Simulation summary

DD-PBE0 on HSE06 geometries run on α-aluminum oxide (R-3c), chromium-for-aluminum substitution (CrAl), charge 0, spin 3/2, about C3 symmetry, nucleus: Cr with 6 O at 1.94 to 1.99 Å, part of the defect and with the most spin (remark: transition-metal guests' couplings missed their lab check; the orbital term is left out, and may be large) finished: isotropic component of the chromium-53 hyperfine tensor = 31.0 MHz, ⁵³Cr dipolar hyperfine coupling A_dip (A∥ = A_iso + 2A_dip) = -0.31 MHz